Simulation summary

[GGA-PBE] Br₂Ni (space group R-3m), (0001) biaxial strain, ε = +2.4%: largest atomic spin magnetic moment = 1.411 μB [experiment: unstrained Br2Ni (CdCl2 type, R-3m): ordered moment 2 μB (for Ni)]
[revTPSS] SnSiO4 (space group Cmmm), +2.4% biaxial strain in the (010) plane, other dimensions held: energy relative to the unstrained structure = 22.96 meV per atom, ⟨σ∥⟩ (tension positive) = 15.60 GPa
[GW (G₀W₀@PBE)] Cd₂SeTe (space group P3m1), (0001) biaxial strain, ε = +3%: computed band-gap energy = 0.85 eV
[GGA-PBEsol] Be₃O₄Zn (space group Amm2), uniaxial strain ∥ [010]: +2.25%, transverse dimensions constant: computed band-gap energy = 3.35 eV
[LDA] Ge₄S₂SeTe (space group Pm), (001) biaxial strain, ε = +2%: CBM effective mass = 0.18 m_e
[GGA-PBEsol] WC-type NTa: elastic constant C33 = 858.6 GPa, elastic constant C44 = 255.2 GPa, νH = 0.215, longitudinal wave velocity of the polycrystalline aggregate = 6.817 km s⁻¹, transverse sound velocity vt of the polycrystalline aggregate = 4.105 km s⁻¹, Debye temperature ΘD from the average sound velocity = 614.3 K
[LDA] C₃Hf₂NZr₂ (space group R3m): formation energy from the elements = -1.32 eV per atom
[PBEsol0] rocksalt PbTe: computed band-gap energy = 1.36 eV [experiment: band gap 0.3 eV (298 K)]
[GGA-PBEsol] AlN₂Sc (space group C2/m), ε_[001] = -2%, uniaxial: static relative permittivity = 37.6
[PET-OMat-S (machine-learned potential)] CuAlAsCl (space group R3m), -2.4% biaxial strain in the (0001) plane: energy relative to the unstrained structure = 9.202 meV per atom, ⟨σ∥⟩ (tension positive) = -2.837 GPa
[rigid-ion Morse (force field)] Ba₂O₆TiZr (space group P4mm), relaxed from the Cm phase (remark: doubtful): mean atomic volume = 13.8 Å3/atom
[GGA-PBEsol] KNiPS₄ (space group P4₂/mnm): computed min. direct gap = 0.919 eV
[GGA-PBEsol] Hf₂NbO₈Zr (space group P-4m2), (110) biaxial strain, ε = +1%: unit cell dimension a = 3.565 Å, lattice parameter c = 10.29 Å, volumetric mass density = 8.493 g/cm^3, avg. NN distance rNN = 2.056 Å, shortest O nearest-neighbour distance = 2.038 Å, d_max from O to its first coordination shell = 2.628 Å
[GGA-PBE] NbV (space group Cmmm), +2.4% biaxial strain in the (010) plane: unit cell dimension a = 3.286 Å, lattice parameter b = 4.496 Å, lattice parameter c = 4.376 Å, volumetric mass density = 7.391 g/cm^3, avg. NN distance rNN = 2.736 Å, shortest Nb nearest-neighbour distance = 2.736 Å
[SevenNet-0 (machine-learned potential)] NaCl-type SeSn: longitudinal wave velocity of the polycrystalline aggregate = 3.529 km s⁻¹, transverse sound velocity vt of the polycrystalline aggregate = 1.815 km s⁻¹, Debye temperature ΘD from the average sound velocity = 199.8 K [experiment: SeSn (Pnma): transverse speed of sound 1250 m/s (ultrasonic pulse echo); SeSn (phase not stated): Debye temperature 210 K (80 K); SeSn (α, Pnma): longitudinal speed of sound 2717 m/s]
[LDA] SSeZn₂ (space group P3m1), (0001) biaxial strain, ε = -0.75%: computed min. direct gap = 1.494 eV
[GGA-PBE] CoPt3Si8 (space group Cmmm), on the lattice of CoNi3Si8: avg. NN distance rNN = 2.272 Å, mean distance between the platinum site and the 8 closest atoms = 2.377 Å
[GGA-PBE] FeB-type NiY, (001) biaxial strain, ε = +0.8%: N(E) within ~0.2 eV of EF = 0.750 states/eV per atom
[LDA] I₂Pb, sheet: E_vac − E_VBM = 6.38 eV
[HSE06] ilmenite-type MnSnO3 (space group R-3): net magnetic moment μ = 0.00 μ_B/atom
[r²SCAN] Co₂Mn (space group P-3m1), pressurized to 2.5 GPa: mean atomic volume = 10.0 Å3/atom
[WC] PtSSe, sheet (remark: doubtful): E_vac − E_VBM = 6.16 eV
[GGA-PBEsol] LiNaSe₄V₂ (space group P2/m): unit cell dimension a = 6.466 Å, lattice parameter b = 3.602 Å, lattice parameter c = 6.605 Å, volumetric mass density = 4.833 g/cm^3, avg. NN distance rNN = 2.605 Å, β angle of the conventional unit cell = 90.17 degrees
[r²SCAN] AuPdSn₈ (space group C222), (001) biaxial strain, ε = -1.5%: d_max from Pd to its first coordination shell = 2.807 Å, strain perpendicular to the (001) plane = 1.061 %
[GGA-PBEsol] Ge₇Sn (space group P3m1), (0001)-plane biaxial strain: +3%, cell clamped out of plane: avg. NN distance rNN = 2.509 Å, shortest Ge nearest-neighbour distance = 2.466 Å, d_max from Ge to its first coordination shell = 2.684 Å
[r²SCAN] Sn2S3Se, sheet, +6% uniaxial strain along a shortest lattice vector: in-plane strain perpendicular to the loading direction = -1.532 %
[PET-MAD-S 1.6 (machine-learned potential)] ThZn2 (space group P6/mmm): B0 = 67 GPa
[GGA-PBE] SSeSn₄Te₂ (space group P2/m): B0 = 45 GPa
[r²SCAN] CoGe₂Pt₃Si₂ (space group Pm): N(E) within ~0.2 eV of EF = 0.281 states/eV per atom
[GGA-PBEsol] Ge₅Si₇ (space group Cm), (001)-plane biaxial strain: +1%, cell clamped out of plane: CBM effective mass = 0.27 m_e
[GGA-PBE] Al₄As₃Sb (space group R3m), (0001) biaxial strain, ε = +1%: strain perpendicular to the (0001) plane = -0.482 %
[GGA-PBEsol] Co₂Cu₂Ni (space group P3m1): mean atomic volume = 10.7 Å3/atom